DFT results

When an ordered monolayer of the phosphonic acid C11H26NO3P (R-PO(OH)2 → RPO3H* + H*, R = 11-aminoundecyl, H* on a surface anion) on HfO$_2$($\bar{1}$11) (monoclinic, clean surface) is calculated with rev-vdW-DF2 (remark: not checked against measurements; a small difference, which magnifies errors; at one density or more, a proton has passed between the heads, so the equation gives their average form; at one density or more, protons moved, so the layer isn't quite the equation's product), the ΔE per added molecule (2.29 → 4.58 molecules/nm², ΔE < 0 favorable) is -2.7 eV.
When substitutional In next to substitutional Al in c-Si (charge -1, spin 1/2, about C3v symmetry, nucleus: Si with 4 Si at 2.35 to 2.36 Å, 3.68 Å from the atom with the most spin, mean of 3 alike) is calculated with r²SCAN on HSE06 geometries (remark: the isotropic part lacks core polarization), the isotropic ²⁹Si hyperfine parameter A$_{iso}$ is -23.0 MHz and the anisotropic ²⁹Si hyperfine constant b (A∥ = a + 2b) is -3.61 MHz.
We ran DFT-LDA on wurtzite GaN doped with 8.33% Y on the cation sites (ε = -1% (biaxial), (0001) film, Ga$_{44}$Y$_4$N$_{48}$ SQS supercell, collective wurtzite-to-wurtzite inversion via the layered-hexagonal geometry) (remark: not checked against measurements) and found that its polarization switching barrier is 554.6 meV per formula unit and its total energy change on polarization reversal with the dopant configuration frozen is 0.3 meV per formula unit.
When Al-doped rutile TiO$_2$ with 1 Al replacing Ti and 1 interstitial H per 16 formula units (stress-free P1 structure, lowest-energy arrangement identified) is calculated with r²SCAN+rVV10 (remark: not checked against measurements; the rutile cell can't hold a distortion that may lower it), the mean distance between titanium and its coordinating neighbours is 1.948 Å, the minimum bond length around Ti is 1.825 Å, the ECN of Ti is 5.8, the max. Ti displacement from ideal site is 0.23 Å, the mean distance between aluminum and its coordinating neighbours is 1.909 Å and the minimum bond length around Al is 1.885 Å.
We ran r²SCAN+rVV10//rev-vdW-DF2 on the reaction Ru(C2H4)Cp(CO)2* → RuCp(CO)2* + C2H4* on Ru(0001) (remark: this method puts whole depositions too far uphill) and found that its reaction energy for separately adsorbed reactants and products is -0.16 eV.
When an O atom (bonded to 2 Ga and 1 Zn; 3.04 Å from the defect) at an O vacancy holding one H (charge -1; as H on metal; the missing O was bonded to 1 In, 1 Ga and 1 Zn; nearest metals Zn at 1.5 Å, Ga at 1.9 Å, In at 2.2 Å, Zn at 2.7 Å and In at 3.1 Å) in amorphous InGaZnO$_4$ with a low mass density of 5.24 g cm⁻³ is calculated with r2SCAN meta-GGA (remark: such values missed their lab check; a learned potential made the glass; metals trap two of the electrons, and in HSE06 such forms are almost never as stable as charge +1), the ¹⁷O quadrupolar coupling constant C_Q is 5.17 MHz and the asymmetry parameter η of the electric field gradient tensor is 0.50.
We ran r²SCAN+rVV10 with PBEsol's Born charges and ε∞ on the rutile phase of TiO$_2$ ((110) film strained 25% of the way to the lattice of SnO2, space group Imma, the ideal rutile cell's axes a ≤ b, single domain at 0 K and fixed strain) (remark: this method missed its lab check; functionals disagree on whether it's polar; its symmetry isn't settled; undoped rutile TiO2 comes out much too soft) and found that its secant permittivity along the film normal between ±1 MV/cm is 163, its induced OOP polarization at a bias field of 1 MV/cm is 14.35 μC cm⁻² and its capacitive energy density at 1 MV/cm (E ⊥ film plane) is 6.45 J/cm³.
We ran optB88-vdW//r²SCAN+rVV10 on the reaction Ru(tmm)(CO)3 → C7H5O3Ru* + H* (by C-H scission, and then H2O leaves to the gas; Ru(tmm)(CO)3 = tricarbonyl(trimethylenemethane)ruthenium) at a full inhibitor layer of acetylacetone (enol) (bound by Hacac + OH* → C5H7O2* + H2O; 2.8 per nm²) on (0001) surface of wurtzite CoO bearing 5.7 bridging OH groups per square nanometre, representing cobalt native oxide (slab cell with a surface area of 1.40 nm²) (remark: not checked against measurements; this method nearly closes the oxide's gap) and found that its energy of the transition state with respect to the separated reactants is 1.39 eV, its reaction barrier from the adsorbed state is 2.14 eV, its inhibitor-induced shift in transition-state energy (inhibited minus uninhibited surface, each at its best site) is 1.19 eV, its reaction energy before product desorption, relative to the separated reactants is 1.18 eV and its ΔE, separated reactants → separated products is 2.08 eV.
When Cl replacing O in β-Ga$_2$O$_3$ (charge +1, on the O site with 3 Ga at 1.84 to 1.94 Å, atom: O with 4 Ga at 1.89 to 2.06 Å, 2.9 Å from the defect) is calculated with r²SCAN ΔSCF (remark: such values missed their lab check), the O 1s binding energy shift with respect to the corresponding site in the pristine bulk is 0.56 eV, the O 1s core-level binding energy shift relative to the average over O sites in the perfect crystal is 0.66 eV, the initial-state term of ΔE$_B$(O 1s) (defective minus perfect crystal, same site) is 0.64 eV and the ΔE$_B$(O 1s) due to final-state effects (vs. the same site in the pristine host) is -0.08 eV.
We ran HSE06-D3(BJ)//r²SCAN+rVV10 on the reaction O-H* + Ru(tmm)(CO)3 → O-Ru(CO)3(tmm·H)* (Ru(tmm)(CO)3 = tricarbonyl(trimethylenemethane)ruthenium) at a full inhibitor layer of acetic acid (bound by AcOH + OH* → C2H3O2* + H2O; 3.4 per nm²), less one molecule per cell, on amorphous WO$_3$ with 4.1 OH/nm² (model of the native oxide on W) (slab cell with a surface area of 1.46 nm²) (remark: not checked against measurements; one patch of a glass that a learned potential made) and found that its reaction energy before product desorption, relative to the separated reactants is -0.70 eV.
When SiH$_3$OCH$_3$* → CH$_3$O* + SiH$_3$* on Si-terminated NbSi$_2$(10$\bar{1}$2) is calculated with harmonic transition-state theory on r²SCAN+rVV10//rev-vdW-DF2 (remark: the same calculation in rev-vdW-DF2 missed its lab check on barriers; the barrier may be too low, as DFT didn't follow the whole path), the log₁₀ of the forward rate constant k$_f$ (s⁻¹) at 200 °C is 10.8, the log₁₀ of the forward rate constant k$_f$ (s⁻¹) at 300 °C is 11.2, the log₁₀ of the forward rate constant k$_f$ (s⁻¹) at 400 °C is 11.6, the log10 of the reverse reaction rate per site in s⁻¹ at unit coverages and 300 °C is 5.8 and the log10 of the reactive sticking probability at 300 °C is 0.0.
When an In atom (neighbours O at 2.09, 2.10, 2.16, 2.19 and 2.23 Å; nearest metal In at 3.12 Å; 4.32 Å from the defect) at an O vacancy (charge +1; the missing O was bonded to 3 In; nearest metals In at 1.8 Å, In at 2.1 Å, In at 2.3 Å, In at 3.1 Å and Ga at 3.3 Å) in amorphous In-Ga-Zn oxide (In:Ga:Zn = 2:1:1) is calculated with LAK on r²SCAN geometries (remark: a learned potential made the glass; it may ionize in a larger cell; this form is never the stable one in HSE06), the l = 0 component of the spin population in the atom's PAW augmentation sphere is 0.006 electrons, the α minus β p-electron population in the atom's PAW sphere is 0.002 electrons and the spin-up minus spin-down d occupation in the atom's PAW sphere is 0.000 electrons.
We ran r²SCAN+rVV10 on tetragonal (P42/nmc) HfO2 with Yb on 12.5% of the cation sites and compensating vacancies on 3.12% of the O sites (stress-free, one quasi-random Hf28Yb4O62 cell) (remark: the tetragonal cell is distorted, and is tetragonal only on average; the atoms moved further after the cell was relaxed, which leaves some stress; nearer to cubic than to tetragonal) and found that its crystallographic density is 10.443 g/cm3.
We ran HSE06 on r²SCAN geometries on an O atom (bonded to 2 In and 2 Zn; 2.76 Å from the defect) at interstitial H (charge +1; as a hydroxyl; nearest metals Zn at 2.3 Å, Zn at 2.4 Å, Ga at 2.5 Å, In at 2.9 Å and In at 2.9 Å) in amorphous In-Ga-Zn oxide (In:Ga:Zn = 2:1:3) (remark: such values missed their lab check; a learned potential made the glass) and found that its ¹⁷O quadrupolar coupling constant C_Q is -3.27 MHz.
When one Kr atom in Si$_{46}$N$_{32}$C$_{26}$H$_{28}$ model of a-SiCN:H at 21 at% H (at the bottleneck window of one cell, a ring made up of 9 Si, 4 C and 5 N, centered 1.28 Å from the nearest atom of the guest-free glass, shortest contact r(Kr···H) = 2.17 Å) is calculated with r²SCAN on r²SCAN+rVV10 geometries (remark: not checked against measurements; the glass is a bond-switching model), the permeation activation energy E$_P$ (maximum along the most favorable pathway through the glass, measured from the free gas) is 3.79 eV and the diffusion barrier (highest point on the lowest-barrier path through the glass, relative to the lowest-energy site) is 3.09 eV.
When a C atom (bonded to 3 H and O; one of 4 alike) of intact adsorbed Sn(OMe)4 on (101)-oriented α-cristobalite SiO$_2$ with a single-silanol surface concentration of 4.9 × 10¹⁴ cm⁻² (coverage 0.61 × 10¹⁴ cm⁻²) is calculated with PBEsol ΔSCF on r²SCAN+rVV10 geometries (remark: its lab check passed, but had no case like this), the BE(C 1s) relative to E$_{vac}$ of the surface prior to adsorption (single-line experimental calibration) is 291.47 eV.